Calculated properties

| Formula | Symmetry | Case | Theory | Remark | Step dipole moment per repeat unit (positive when it reduces the work function) [D] |
|---|---|---|---|---|---|
| tungsten (W) | Im$\bar{3}$m, no. 229 | [010]-oriented step edge on the (100) face, obtained from the unreconstructed stepped (901) surface with single-layer steps and 14.2 Å terraces | LDA on rescaled PBEsol geometries | rough, as it depends on the slab's thickness; such dipoles came out smaller than the few measured ones | 0.038 |
| titanium nitride (TiN) | Fm$\bar{3}$m, no. 225 | square-microfaceted, densely packed step (type A) on the (111) surface, terminated by Ti atoms,, single-layer unreconstructed step on the (113) vicinal, terrace width 4.3 Å, second most stable termination in PBEsol at mid-range chemical potentials, lowest-CN site Ti (CN = 3), ΔN_N = +0.33 per period relative to the stoichiometric crystal and terraces | DFT-PBEsol | such dipoles came out smaller than the few measured ones | 0.518 |
| platinum (Pt) | Fm$\bar{3}$m, no. 225 | [011]-oriented step edge on the (100) face, obtained from the unreconstructed stepped (7 $\bar{1}$ 1) surface with single-layer steps and 9.7 Å terraces | LDA on rescaled PBEsol geometries | such dipoles came out smaller than the few measured ones | 0.048 |
| iridium (Ir) | Fm$\bar{3}$m, no. 225 | [001]-oriented step edge on the (110) face, obtained from the unreconstructed stepped (650) surface with single-layer steps and 14.9 Å terraces | LDA on rescaled PBEsol geometries | rough, as it depends on the slab's thickness; such dipoles came out smaller than the few measured ones | 0.049 |